First-principles data

| Compound | Space group | Case | Theory | Remark | Result |
|---|---|---|---|---|---|
| BiNbO4 | No. 60 | - | DFT (r2SCAN) | - | net magnetic moment 0.00 μB per atom |
| LiPN2 | No. 122 | - | DFT (r2SCAN) | - | formation energy -0.96 eV per atom |
| Sb2TeO6 | No. 15 | - | hybrid DFT (HSE06) | - | formation energy -0.94 eV per atom |
| wurtzite InAs | P63mc | - | r²SCAN+rVV10 | - | energy of the cheapest swap of two unlike atoms 2.81 eV |
| Ca2ZnF6 | No. 162 | - | hybrid DFT (HSE06) | - | calculated least direct gap 8.39 eV |
| Zr4PTe5 | No. 12 | - | DFT (r2SCAN) | - | formation energy -1.17 eV per atom |
| TaTeCl9 | C2/c | Sb on Te's site | the study of a defect (r²SCAN+rVV10, against HSE06's band edges, with one trapped carrier's self-interaction removed) | - | defect's formation energy in mid-gap, under the growth that favours it 0.74 eV |
| CuCdAlS3 | No. 20 | - | r²SCAN+rVV10 | - | calculated band gap 1.51 eV |
| Al7BN8 | Cm | (001) surface | r²SCAN+rVV10 | from the mean of two faces 0.7 eV apart | semilocal electron affinity 1.86 eV; semilocal ionisation energy 6.18 eV |
| Ho2RhCu | P21/m | - | r²SCAN+rVV10 | - | spin polarisation of the current, negative for the minority spin 0.00 %; root-mean-square Fermi velocity 4.57 10⁵ m/s; lowest plasma frequency of any direction 3.32 eV; resistivity times mean free path 13.6 10⁻¹⁶ Ω m²; resistivity times mean free path, along the best axis 10.3 10⁻¹⁶ Ω m²; resistivity times mean free path, along the worst axis 21.7 10⁻¹⁶ Ω m² |
| Ba3Zn3Ga2(010) slab | No. 63 | - | DFT (r2SCAN) | - | work function 1.87 eV |
| Ti8Rh7Al15(011) slab | No. 44 | - | DFT (r2SCAN) | - | surface energy 2.08 J/m² |
| Sc3Al5O12 | Ia-3d | - | DFT (r2SCAN) | - | net magnetic moment 0.00 μB per atom |
| Gd2Pt2Cd(100) slab | No. 127 | - | DFT (r2SCAN) | - | work function 3.68 eV |
| Y12Co6Te | No. 204 | - | DFT (r2SCAN) | - | shear modulus 27 GPa; Young's modulus 68 GPa |
| Cs2HfF6(01-12) slab | No. 164 | - | r²SCAN+rVV10 | - | surface energy 0.28 J/m² |
| La2Ni7Al3(101) slab | No. 10 | no spin | r²SCAN+rVV10 | - | surface energy 1.72 J/m² |
| Nd3Cu4Ge4 | No. 71 | - | DFT (PBEsol) | - | volume 18.2 Å³ per atom |
| BaYAgSe3 | No. 63 | - | hybrid DFT (HSE06) | - | formation energy -1.77 eV per atom |
| MgSb2O6 | P42/mnm | - | DFT (r2SCAN) | - | shear modulus 107 GPa; Young's modulus 270 GPa |
| Pt2InSe3 | No. 164 | - | r²SCAN+rVV10 | - | formation energy -0.51 eV per atom |
| TaSb3O8 | No. 7 | - | hybrid DFT (HSE06) | - | calculated band gap 3.49 eV |
| Ba2Nb5O9 | No. 123 | - | DFT (r2SCAN) | - | elongation of the equilibrium shape 1; flatness of the equilibrium shape 1.194; share of the equilibrium shape on its main form of face 40 %; mean surface energy of the equilibrium shape 1.35 J/m²; formation energy of a 5 nm particle -2.665 eV per atom; sphericity of the equilibrium shape 0.88 |
| MoGe2 | Pnma | - | DFT (r2SCAN) | - | elongation of the equilibrium shape 1.06; flatness of the equilibrium shape 1.07; share of the equilibrium shape on its main form of face 26 %; mean surface energy of the equilibrium shape 1.807 J/m²; formation energy of a 5 nm particle 0.078 eV per atom; sphericity of the equilibrium shape 0.96 |
| Th3Si2S | No. 71 | - | DFT (r2SCAN) | - | density 8.21 g/cm³; energy above competing phases -6 meV/atom; cohesive energy 6.24 eV/atom; states at Fermi level 0.54 per eV per atom |
| Mg(IO3)2 | P21 | - | DFT (r2SCAN) | - | formation energy -1.02 eV per atom |
| Rh2SnAs(001) slab | No. 31 | - | DFT (r2SCAN) | - | surface energy 1.45 J/m² |
| Lu3Pd2Ga9(001) slab | No. 71 | - | DFT (PBEsol) | - | work function 3.76 eV |
| Co5SiB2 | No. 140 | - | DFT (r2SCAN) | - | bulk modulus 247 GPa |
| Ga2SiTe(110) slab | No. 122 | - | band alignment in G0W0 (on r²SCAN's bands) | - | ionisation energy by G0W0 5.52 eV; electron affinity by G0W0 3.96 eV |
| Co3Si2 | No. 164 | - | r²SCAN with the RPA's correction | - | mean energy of a set of vacancies with the RPA's correction 1.59 eV |
| Mo2NiP | No. 121 | - | DFT (r2SCAN) | - | volume 13.4 Å³ per atom |